First-principles data

* tetragonal YScInN3 (space group I4mm, No. 107), +1% biaxial strain in the (100) plane: GLLB-SC electron effective mass 0.23 m0